orthorhombic MnNi5 (No. 65) ([100], [010] shear strain component = +1.12%) was studied in PBEsol, where its lowest zone-centre optic mode frequency (negative when imaginary) equals 192.3 cm-1.
cubic Be4Se3O (No. 215) (uniaxial strain ∥ [110]: -2%) was studied in LDA, where its lowest zone-centre optic mode frequency (negative when imaginary) equals 144.3 cm-1, its average electronic part of the relative permittivity equals 6.203 and its direction-averaged n(0) equals 2.491.
BSe (Fmm2) was studied in r²SCAN+D3(BJ), where its lowest zone-centre optic mode frequency (negative when imaginary) equals 123.4 cm-1.
orthorhombic Cu4AgIn (No. 65) was studied in PBEsol, where its lowest zone-centre optic mode frequency (negative when imaginary) equals -27.04 cm-1.
Au2AgCuIn2 (C2) was studied in PBEsol, where its lowest zone-centre optic mode frequency (negative when imaginary) equals 26.32 cm-1.
tetragonal ordered Sr0.5Ca0.5O (No. 123) was studied in PBEsol, where its lowest zone-centre optic mode frequency (negative when imaginary) equals 135.0 cm-1, its directionally averaged lattice thermal conductivity κL at room temperature equals 6.246 W/mK, its phonon thermal conductivity perpendicular to the c-axis at room temperature equals 6.338 W/mK, its κL along the c axis at room temperature equals 6.062 W/mK and its isotropic average of the lattice thermal conductivity tensor at room temperature in the absence of isotopic disorder equals 6.270 W/mK.
Within SevenNet-l3i5+D3(BJ) (machine-learned potential), rhombohedral In7P5As2 (No. 160) is found to have a lowest zone-centre optic mode frequency (negative when imaginary) of 29.60 cm-1.
Within PET-OMAD-S (machine-learned potential), hexagonal YPd2Al (No. 194) (under an applied pressure of 3 GPa) is found to have a lowest zone-centre optic mode frequency (negative when imaginary) of 79.46 cm-1.
tetragonal Mg3Cu2In (No. 123) (+0.75% biaxial strain parallel to (001)) was studied in PBEsol, where its lowest zone-centre optic mode frequency (negative when imaginary) equals 58.73 cm-1.
rhombohedral barium bismuthate (No. 148) ((11-20)-plane biaxial strain: +2.25%, cell clamped out of plane) was studied in PBEsol (remark: doubtful: the cells may differ in a second way, such as a distortion that only some of them made, so their differences needn't come from the stated change), where its lowest zone-centre optic mode frequency (negative when imaginary) equals 47.94 cm-1.
tetragonal CsCaP (No. 129) was studied in r2SCAN, where its lowest zone-centre optic mode frequency (negative when imaginary) equals 49.73 cm-1, its average electronic part of the relative permittivity equals 5.247, its direction-averaged n(0) equals 2.291 and its ne − no equals -0.047.
Within HSE03+SOC, SrPdP (P63/mmc) is found to have a lowest zone-centre optic mode frequency (negative when imaginary) of 72.87 cm-1.
Within r2SCAN, monoclinic ordered Mg0.5Cd0.25Zn0.25Te (No. 8) (uniaxial strain ∥ [010]: -0.75%) is found to have a lowest zone-centre optic mode frequency (negative when imaginary) of 35.52 cm-1, an average electronic part of the relative permittivity of 6.120 and a direction-averaged n(0) of 2.474.
Within PET-OMat-S (machine-learned potential), NbRuNiAl (I-4m2) (at 4 GPa) is found to have a lowest zone-centre optic mode frequency (negative when imaginary) of 159.0 cm-1.
orthorhombic Ga5AlP4Sb2 (No. 25) (+0.75% biaxial strain parallel to (001)) was studied in r2SCAN, where its lowest zone-centre optic mode frequency (negative when imaginary) equals 54.42 cm-1.
Within HSE03, cubic HfPdCuIn (No. 216) is found to have a lowest zone-centre optic mode frequency (negative when imaginary) of 113.2 cm-1.